When Ta2IrAu in P4/mmm is calculated with r2SCAN meta-GGA, the imaginary part of the dielectric constant due to interband transitions at 3 eV is 15 and the imaginary part of the dielectric constant due to interband transitions at 5 eV is 12.
We ran r2SCAN meta-GGA on In₂Ag₃MgY₃ in #38 and found that its imaginary part of the dielectric constant due to interband transitions at 3 eV is 11 and its imaginary part of the dielectric constant due to interband transitions at 5 eV is 5.4.
We ran r2SCAN meta-GGA on Rh₂Mg₄Ca in #136 and found that its imaginary part of the dielectric constant due to interband transitions at 0.5 eV is 41, its imaginary part of the dielectric constant due to interband transitions at 0.75 eV is 36, its imaginary part of the dielectric constant due to interband transitions at 1 eV is 41, its imaginary part of the dielectric constant due to interband transitions at 1.25 eV is 28, its imaginary part of the dielectric constant due to interband transitions at 1.5 eV is 22 and its imaginary part of the dielectric constant due to interband transitions at 2 eV is 16.
We ran r2SCAN meta-GGA on AlSr₂Ge in #38 and found that its imaginary part of the dielectric constant due to interband transitions at 3 eV is 11 and its imaginary part of the dielectric constant due to interband transitions at 5 eV is 5.8.
We ran r2SCAN meta-GGA on In₃AgY₂ in #156 and found that its imaginary part of the dielectric constant due to interband transitions at 0.5 eV is 7.1, its imaginary part of the dielectric constant due to interband transitions at 0.75 eV is 13, its imaginary part of the dielectric constant due to interband transitions at 1 eV is 25, its imaginary part of the dielectric constant due to interband transitions at 1.25 eV is 32, its imaginary part of the dielectric constant due to interband transitions at 1.5 eV is 27 and its imaginary part of the dielectric constant due to interband transitions at 2 eV is 26.
When GaRb₅As₂ in #166 is calculated with r2SCAN+rVV10, the imaginary part of the dielectric constant due to interband transitions at 0.5 eV is 11, the imaginary part of the dielectric constant due to interband transitions at 0.75 eV is 6.9, the imaginary part of the dielectric constant due to interband transitions at 1 eV is 2.4, the imaginary part of the dielectric constant due to interband transitions at 1.25 eV is 1.1, the imaginary part of the dielectric constant due to interband transitions at 1.5 eV is 0.42 and the imaginary part of the dielectric constant due to interband transitions at 2 eV is 0.27.
When Nb12PdIn3 in Pmmm is calculated with r2SCAN meta-GGA, the imaginary part of the dielectric constant due to interband transitions at 0.5 eV is 146, the imaginary part of the dielectric constant due to interband transitions at 0.75 eV is 69, the imaginary part of the dielectric constant due to interband transitions at 1 eV is 46, the imaginary part of the dielectric constant due to interband transitions at 1.25 eV is 40, the imaginary part of the dielectric constant due to interband transitions at 1.5 eV is 36 and the imaginary part of the dielectric constant due to interband transitions at 2 eV is 28.
We ran r2SCAN meta-GGA on CaSi₂ in #186 and found that its imaginary part of the dielectric constant due to interband transitions at 3 eV is 28 and its imaginary part of the dielectric constant due to interband transitions at 5 eV is 10.
When Zn₂Au₄AgMg in #166 is calculated with r2SCAN meta-GGA, the imaginary part of the dielectric constant due to interband transitions at 0.5 eV is 66, the imaginary part of the dielectric constant due to interband transitions at 0.75 eV is 39, the imaginary part of the dielectric constant due to interband transitions at 1 eV is 21, the imaginary part of the dielectric constant due to interband transitions at 1.25 eV is 14, the imaginary part of the dielectric constant due to interband transitions at 1.5 eV is 12 and the imaginary part of the dielectric constant due to interband transitions at 2 eV is 9.8.
When Ca₈N in #225 is calculated with r2SCAN meta-GGA, the imaginary part of the dielectric constant due to interband transitions at 3 eV is 2.5 and the imaginary part of the dielectric constant due to interband transitions at 5 eV is 2.3.
When Al₄CoSc₅ in #123 is calculated with r2SCAN meta-GGA, the imaginary part of the dielectric constant due to interband transitions at 3 eV is 16 and the imaginary part of the dielectric constant due to interband transitions at 5 eV is 6.1.
We ran r2SCAN meta-GGA on Au₆Pd in #123 and found that its imaginary part of the dielectric constant due to interband transitions at 0.5 eV is 40, its imaginary part of the dielectric constant due to interband transitions at 0.75 eV is 28, its imaginary part of the dielectric constant due to interband transitions at 1 eV is 31, its imaginary part of the dielectric constant due to interband transitions at 1.25 eV is 18, its imaginary part of the dielectric constant due to interband transitions at 1.5 eV is 16 and its imaginary part of the dielectric constant due to interband transitions at 2 eV is 14.